Computed values

r²SCAN run on LaAgMgSe3 (Pnma) finished: formation energy per atom = -1.46 eV/atom